1. monoclinic Co1 Ir1 (C2/m, no. 12): DFT (r2SCAN) magnetic moment 1.27 μB/atom
2. TlCoHfS3 (P21/m): DFT (r2SCAN) magnetic moment 0.00 μB/atom
3. cubic Ge4 Ni4 Sr3 (I-43m, no. 217): DFT (r2SCAN) magnetic moment 0.17 μB/atom
4. MnPd4Sb (C2/m): DFT (r2SCAN) magnetic moment 0.73 μB/atom
5. trigonal Ac3 Fe1 Ga2 O9 (P-3m1, no. 164): r2SCAN+U magnetic moment 0.00 μB/atom
6. orthorhombic Na1 Ni1 Se3 U1 (Cmcm, no. 63): DFT (r2SCAN) magnetic moment 0.17 μB/atom
7. rhombohedral Y2Fe17N3 (R-3m): DFT (r2SCAN) magnetic moment 2.02 μB/atom
8. rhombohedral Ba4 Ni1 O6 (R-3c, no. 167): r2SCAN+U magnetic moment 0.00 μB/atom
9. tetragonal Al4 Ga1 Ti5 (P4/mmm, no. 123): DFT (r2SCAN) magnetic moment 0.00 μB/atom
10. RbPb2PuCl8 (P-1): r2SCAN+U magnetic moment 0.42 μB/atom
11. cubic Ga1 Ir2 Ni1 (Fm-3m, no. 225): DFT (r2SCAN) magnetic moment 0.49 μB/atom
12. LiSr4Mo3O12 (Im-3m): r2SCAN+U magnetic moment 0.15 μB/atom
13. monoclinic Ca2 Fe1 O6 Pd1 (C2/m, no. 12): r2SCAN+U magnetic moment 0.00 μB/atom
14. monoclinic Ca3 N6 Np1 Y2 (C2/m, no. 12): DFT (r2SCAN) magnetic moment 0.00 μB/atom
15. trigonal Ba1 O6 Os1 Te1 (P312, no. 149): DFT (r2SCAN) magnetic moment 0.00 μB/atom
16. YbCrF5 (C2/c): r2SCAN+U magnetic moment 0.00 μB/atom
17. orthorhombic Bi2 Cd1 Np1 O8 (Cmmm, no. 65): DFT (r2SCAN) magnetic moment 0.09 μB/atom
18. tetragonal Fe1 Mg30 Mn1 O32 (P4/mmm, no. 123): r2SCAN+U magnetic moment 0.02 μB/atom
19. tetragonal Nb2 Ti1 Zn1 (P4mm, no. 99): DFT (r2SCAN) magnetic moment 0.00 μB/atom
20. hexagonal Al3 Hf3 Ti2 (P6₃/mcm, no. 193): DFT (r2SCAN) magnetic moment 0.00 μB/atom
21. RbMnZrSe3 (Cmcm): r2SCAN+rVV10 magnetic moment 0.67 μB/atom
22. RuZn3 (I4/mmm): DFT (r2SCAN) magnetic moment 0.12 μB/atom
23. CoPt6Al (P4/mmm): DFT (r2SCAN) magnetic moment 0.44 μB/atom
24. monoclinic Mn1 Ni1 P6 (C2/m, no. 12): DFT (r2SCAN) magnetic moment 0.12 μB/atom